DFT results

| Compound | Case | Method | Remark | ΣI_IR of their stretches (after the step, E ∥ surface normal) [km/mol] |
|---|---|---|---|---|
| GaAs(110) with all Ga on-top sites singly occupied by OH and all As on-top sites by H | those unreacted As-H bonds that were held in place (6 per cell) around the step O-H* + MoO2Cl2 → O-MoO2Cl* + HCl, in-plane cell area of 1.4 nm² | finite-field PBEsol | not checked against measurements; the product may have lower forms; each bond is taken as a local mode | 4 |